Calculated properties

| formula | space group | case | functional | remark | result | experiment |
|---|---|---|---|---|---|---|
| (001) Ga6 Ir4 Y1 surface | I-42m | 9.2 Å thick film | HISS | - | density of states within about 0.2 eV of the Fermi level 0.388 states/eV per atom | - |
| (10-10) Ge1 Pd1 Pt1 surface | P63mc | 14.2 Å thick film | HSE03 | - | density of states within about 0.2 eV of the Fermi level 0.325 states/eV per atom | - |
| CaPdCuGa2 | I-4m2 | (100) surface, 6.4 Å film | HISS | doubtful | density of states within about 0.2 eV of the Fermi level 0.353 states/eV per atom | - |
| (110) Ge1 Pd2 Sc2 surface | C2/c | 9.5 Å thick film | r2SCAN+D3(BJ)+SOC | - | density of states within about 0.2 eV of the Fermi level 0.612 states/eV per atom | - |
| Heusler Co2MnGa | - | - | rSCAN | - | density of states within about 0.2 eV of the Fermi level 0.620 states/eV per atom; mean Fermi velocity 2.325 10⁵ m/s; spin polarisation near the Fermi level 21.96 %; largest spin moment on one atom 2.875 μB | ordered moment = 3 μB (L21, for Mn) |
| Ca4YIn5 | P4/mmm | (110) surface, 5.4 Å film | HISS | - | density of states within about 0.2 eV of the Fermi level 0.679 states/eV per atom | - |
| (001) Ge1 Mn4 S8 surface | F-43m | 4.6 Å thick film | r2SCAN | - | density of states within about 0.2 eV of the Fermi level 0.329 states/eV per atom; spin polarisation near the Fermi level 87.12 %; largest spin moment on one atom 3.855 μB | - |
| (11-20) Ag3 Pt1 surface | R-3m | 4.2 Å thick film | WC | - | density of states within about 0.2 eV of the Fermi level 0.691 states/eV per atom | - |
| MgY2S3 | P-3m1 | (11-20) surface, 7.6 Å film | PBEsol | - | density of states within about 0.2 eV of the Fermi level 0.426 states/eV per atom | - |
| (10-10) Ag1 Pd2 Zn6 surface | P-62m | 6.4 Å thick film | vdW-DF-C09 | - | density of states within about 0.2 eV of the Fermi level 0.397 states/eV per atom | - |
| Ta8Pd | I4/mmm | - | HSE06 | - | density of states within about 0.2 eV of the Fermi level 0.566 states/eV per atom | - |
| Hf5 In1 | P4/mmm | - | HSE06 | - | density of states within about 0.2 eV of the Fermi level 0.728 states/eV per atom | - |
| Fe4 Ni1 Pt1 | - | (110)-oriented slab, ca. 8 Å thick, in the ordered crystal's own setting, outermost Fe sites occupied by Cu | HSE06 | - | density of states within about 0.2 eV of the Fermi level 0.335 states/eV per atom; spin polarisation near the Fermi level -34.15 %; largest spin moment on one atom 3.276 μB | - |
| (11-20) Ge2 Mg4 Pd1 Pt1 surface | P-6m2 | 8.8 Å thick film | HSE06 | - | density of states within about 0.2 eV of the Fermi level 0.180 states/eV per atom | - |
| Sc5Se4S | I4/m | (110) surface, 12.0 Å film | HSE06 | - | density of states within about 0.2 eV of the Fermi level 0.348 states/eV per atom | - |
| (110) Ga2 In1 Sb3 surface | C2221 | 12.0 Å thick film | r2SCAN | - | density of states within about 0.2 eV of the Fermi level 0.378 states/eV per atom | - |